Calculated properties

Task: estimate the MACE-MPA-0+D3(BJ) (machine-learned potential) result for Ta2O5 (No. 65).
Answer: energy relative to the Pbam structure -107.2 meV/atom

Task: estimate the r²SCAN result for cubic spinel Zn2SiO4.
Answer: energy relative to the Pbam structure -74.38 meV/atom